DFT results

Cl8 Nb1 Si1 (space group Immm) was studied in r2SCAN+rVV10, where its formation energy equals -1.55 eV per atom.